Simulation summary

Q: What does HSE06 give for a gallium-on-phosphorus antisite defect in zinc-blende gallium(III) phosphide (μ_tot(q = +1) = 3 μB, μ_tot(q = 0) = 2 μB) (remark: the spin is unsure; from an extrapolated curve; such barriers missed their lab check, and real ones can be far lower)?
A: The height of the crossing point above the initial-state minimum in the configuration coordinate diagram, electron capture at q = +1 is 1.33 eV.

Task: estimate the HSE06 result for Sn on Y's site in cubic Y2O3 (Ia-3) (on the Y site with 6 O neighbours at a mean 2.28 Å, net spin 1 μB at charge -2 and 0 μB at charge -3) (remark: one charge is never the lowest (negative U); such barriers missed their lab check, and real ones can be far lower).
Answer: height of the crossing point above the initial-state minimum in the configuration coordinate diagram, electron capture at q = -2 0.08 eV and non-radiative electron-capture barrier by Marcus theory, starting from charge state -2 0.08 eV

Q: What does r2SCAN give for F on O's site next to Hf on Si's site in alpha-quartz SiO2 (P3221) (net spin 0 μB at charge +1 and 1 μB at charge 0, in a metastable form at charge 0) (remark: it has rearranged away from the named sites; one charge is never the lowest (negative U); one vibration describes it poorly; from an extrapolated curve; such barriers missed their lab check, and real ones can be far lower)?
A: The height of the crossing point above the initial-state minimum in the configuration coordinate diagram, electron capture at q = +1 is 0.04 eV and the non-radiative electron-capture barrier by Marcus theory, starting from charge state +1 is 0.04 eV.

Q: What does r2SCAN give for a ruthenium atom occupying a titanium lattice site in rutile titania (μ_tot(q = 0) = 2 μB, μ_tot(q = -1) = 1 μB) (remark: depends on the cell's size; the host also self-traps holes; such barriers missed their lab check, and real ones can be far lower)?
A: The classical hole capture barrier at charge -1 from the configuration coordinate diagram is 0.40 eV and the Eb (Marcus), hole capture, q = -1 is 0.44 eV.

Q: What does HISS give for Pt on Si's site next to Sb on Si's site in diamond cubic Si (Fd-3m) (net spin 0 μB at charge +1 and 1 μB at charge 0) (remark: from an extrapolated curve; such barriers missed their lab check, and real ones can be far lower)?
A: The height of the crossing point above the initial-state minimum in the configuration coordinate diagram, electron capture at q = +1 is 0.61 eV and the classical hole capture barrier at charge 0 from the configuration coordinate diagram is 0.36 eV.

Q: What does r2SCAN give for interstitial O in HfZrO4 (Pc) (net spin 1 μB at charge -1 and 0 μB at charge -2) (remark: one charge is never the lowest (negative U); the host also self-traps holes; from an extrapolated curve; such barriers missed their lab check, and real ones can be far lower)?
A: The classical hole capture barrier at charge -2 from the configuration coordinate diagram is 0.00 eV and the Eb (Marcus), hole capture, q = -2 is 0.02 eV.

Task: estimate the HSE06 result for Ca on Hf's site next to interstitial F in monoclinic HfO2 (P21/c) (net spin 0 μB at charge -1 and 1 μB at charge -2) (remark: the same atoms are lower as another defect; a lower electronic state was found; it has rearranged away from the named sites; one charge is never the lowest (negative U); from an extrapolated curve; such barriers missed their lab check, and real ones can be far lower).
Answer: height of the crossing point above the initial-state minimum in the configuration coordinate diagram, electron capture at q = -1 0.09 eV and non-radiative electron-capture barrier by Marcus theory, starting from charge state -1 0.02 eV

Task: estimate the HSE06 result for a vanadium atom occupying a zirconium lattice site in baddeleyite (zirconium dioxide) (μ_tot(q = +1) = 0 μB, μ_tot(q = 0) = 1 μB) (remark: from an extrapolated curve; such barriers missed their lab check, and real ones can be far lower).
Answer: height of the crossing point above the initial-state minimum in the configuration coordinate diagram, electron capture at q = +1 1.14 eV

Task: estimate the r2SCAN result for a germanium atom occupying a boron lattice site in cubic boron arsenide (μ_tot(q = +1) = 0 μB, μ_tot(q = 0) = 1 μB) (remark: one charge would lose its carrier to a band; such barriers missed their lab check, and real ones can be far lower).
Answer: height of the crossing point above the initial-state minimum in the configuration coordinate diagram, electron capture at q = +1 0.02 eV and non-radiative electron-capture barrier by Marcus theory, starting from charge state +1 0.02 eV

Q: What does HISS give for the complex formed by a scandium atom occupying a gallium lattice site and fluorine at an interstitial site in hexagonal gallium(III) nitride (μ_tot(q = 0) = 1 μB, μ_tot(q = -1) = 0 μB) (remark: one charge is never the lowest (negative U); one vibration describes it poorly; such barriers missed their lab check, and real ones can be far lower)?
A: The height of the crossing point above the initial-state minimum in the configuration coordinate diagram, electron capture at q = 0 is 0.41 eV.

Q: What does r2SCAN give for the complex formed by a boron atom occupying a silicon lattice site and a carbon atom occupying a nitrogen lattice site in beta-silicon nitride (3-fold Si-coordinated N site, mean distance 1.73 Å, total magnetic moment 0 μB for q = 0 and 1 μB for q = -1) (remark: from an extrapolated curve; such barriers missed their lab check, and real ones can be far lower)?
A: The height of the crossing point above the initial-state minimum in the configuration coordinate diagram, electron capture at q = 0 is 0.05 eV.

Q: What does HISS give for the complex formed by an antimony atom occupying a silicon lattice site and a vacancy on the silicon sublattice in zinc-blende SiGe (alloy with ordered site occupancy, spin-only moment 2 μ_B at charge state -1, 1 μ_B at charge state -2) (remark: the same atoms are lower as another defect; the spin is unsure; it has rearranged away from the named sites; the carrier changes its orbital on the way; one vibration describes it poorly; from an extrapolated curve; such barriers missed their lab check, and real ones can be far lower)?
A: The height of the crossing point above the initial-state minimum in the configuration coordinate diagram, electron capture at q = -1 is 0.02 eV and the classical hole capture barrier at charge -2 from the configuration coordinate diagram is 0.06 eV.

Task: estimate the r2SCAN result for Nb on Al's site in alpha-Al2O3 (R-3c) (net spin 2 μB at charge 0 and 3 μB at charge -1) (remark: such barriers missed their lab check, and real ones can be far lower).
Answer: height of the crossing point above the initial-state minimum in the configuration coordinate diagram, electron capture at q = 0 0.12 eV and non-radiative electron-capture barrier by Marcus theory, starting from charge state 0 0.11 eV

Task: estimate the HSE06 result for the complex formed by a germanium atom occupying a silicon lattice site and a titanium atom occupying a silicon lattice site in 4H-silicon carbide (hk configuration on Si sites, total magnetic moment 0 μ_B for q = 0 and 1 μ_B for q = -1) (remark: the pair isn't bound at some charges; such barriers missed their lab check, and real ones can be far lower).
Answer: height of the crossing point above the initial-state minimum in the configuration coordinate diagram, electron capture at q = 0 0.04 eV and non-radiative electron-capture barrier by Marcus theory, starting from charge state 0 0.04 eV

Q: What does r2SCAN give for a bromine atom occupying an oxygen lattice site in bixbyite indium(III) oxide (μ_tot(q = +3) = 0 μB, μ_tot(q = +2) = 1 μB) (remark: one charge would lose its carrier to a band; the carrier changes its orbital on the way; from an extrapolated curve; such barriers missed their lab check, and real ones can be far lower)?
A: The height of the crossing point above the initial-state minimum in the configuration coordinate diagram, electron capture at q = +3 is 0.05 eV and the non-radiative electron-capture barrier by Marcus theory, starting from charge state +3 is 0.01 eV.

Q: What does DD-r²SCAN give for a vacancy on the silicon sublattice in zirconium orthosilicate (I41/amd) (N↑ − N↓ equivalent to 0 μB at q = -2 and 1 μB at q = -3, higher-lying local minimum at q = -2) (remark: one charge is never the lowest (negative U); a lower electronic state was found; one vibration describes it poorly; such barriers missed their lab check, and real ones can be far lower)?
A: The classical hole capture barrier at charge -3 from the configuration coordinate diagram is 0.01 eV and the Eb (Marcus), hole capture, q = -3 is 0.11 eV.

Q: What does r2SCAN give for an iron atom occupying an aluminum lattice site in rhombohedral LAO (R-3c) (μ_tot(q = +2) = 3 μB, μ_tot(q = +1) = 2 μB) (remark: the spin is unsure; such barriers missed their lab check, and real ones can be far lower)?
A: The classical hole capture barrier at charge +1 from the configuration coordinate diagram is 0.00 eV and the Eb (Marcus), hole capture, q = +1 is 0.00 eV.

Task: estimate the r2SCAN result for the complex formed by substitutional arsenic and substitutional phosphorus in alpha-germanium (N↑ − N↓ equivalent to 1 μB at q = +1 and 0 μB at q = 0, higher-lying local minimum at q = 0) (remark: the pair isn't bound at some charges; from an extrapolated curve; such barriers missed their lab check, and real ones can be far lower).
Answer: height of the crossing point above the initial-state minimum in the configuration coordinate diagram, electron capture at q = +1 0.08 eV, non-radiative electron-capture barrier by Marcus theory, starting from charge state +1 0.03 eV, classical hole capture barrier at charge 0 from the configuration coordinate diagram 0.03 eV and Eb (Marcus), hole capture, q = 0 0.06 eV

Task: estimate the HISS result for the complex formed by a gallium-on-arsenic antisite defect and hydrogen at an interstitial site in zinc-blende gallium(III) arsenide (F-43m) (μ_tot(q = 0) = 1 μB, μ_tot(q = -1) = 0 μB) (remark: from an extrapolated curve; such barriers missed their lab check, and real ones can be far lower).
Answer: classical hole capture barrier at charge -1 from the configuration coordinate diagram 0.19 eV

Q: What does DD-r²SCAN give for Zn on Al's site next to a vacancy of N in wurtzite AlN (P63mc) (net spin 0 μB at charge 0 and 1 μB at charge -1) (remark: from an extrapolated curve; such barriers missed their lab check, and real ones can be far lower)?
A: The height of the crossing point above the initial-state minimum in the configuration coordinate diagram, electron capture at q = 0 is 0.05 eV.

Task: estimate the HSE06 result for the complex formed by a fluorine atom occupying an oxygen lattice site and a vacancy on the zinc sublattice in wurtzite zinc(II) oxide (μ_tot(q = 0) = 1 μB, μ_tot(q = -1) = 0 μB) (remark: such barriers missed their lab check, and real ones can be far lower).
Answer: height of the crossing point above the initial-state minimum in the configuration coordinate diagram, electron capture at q = 0 0.19 eV, non-radiative electron-capture barrier by Marcus theory, starting from charge state 0 0.41 eV and Eb (Marcus), hole capture, q = -1 0.00 eV

Q: What does HSE06 give for a ruthenium atom occupying a tin lattice site in rutile stannic oxide (P42/mnm) (μ_tot(q = +1) = 3 μB, μ_tot(q = 0) = 2 μB) (remark: such barriers missed their lab check, and real ones can be far lower)?
A: The height of the crossing point above the initial-state minimum in the configuration coordinate diagram, electron capture at q = +1 is 0.23 eV, the non-radiative electron-capture barrier by Marcus theory, starting from charge state +1 is 0.24 eV, the classical hole capture barrier at charge 0 from the configuration coordinate diagram is 0.18 eV and the Eb (Marcus), hole capture, q = 0 is 0.17 eV.

Task: estimate the HISS result for an iron atom occupying a lanthanum lattice site in hexagonal lanthana (N↑ − N↓ equivalent to 6 μB at q = +3 and 7 μB at q = +2, higher-lying local minimum at q = +3) (remark: the same atoms are lower as another defect; may be a broken-symmetry spin state; the host also self-traps holes; such barriers missed their lab check, and real ones can be far lower).
Answer: classical hole capture barrier at charge +2 from the configuration coordinate diagram 0.00 eV and Eb (Marcus), hole capture, q = +2 0.01 eV

Task: estimate the HSE06 result for the complex formed by an aluminum atom occupying a zinc lattice site and a vacancy on the indium sublattice in IGZO (P2/m) (ordered cation arrangement, at the In site with 6 O nearest neighbours, mean distance 2.19 Å, net magnetization 1 μB in charge state +1 and 2 μB in charge state 0, metastable structure in charge state +1) (remark: the same atoms are lower as another defect; may be a broken-symmetry spin state; one charge is never the lowest (negative U); the spin is unsure; the carrier changes its orbital on the way; such barriers missed their lab check, and real ones can be far lower).
Answer: classical hole capture barrier at charge 0 from the configuration coordinate diagram 0.10 eV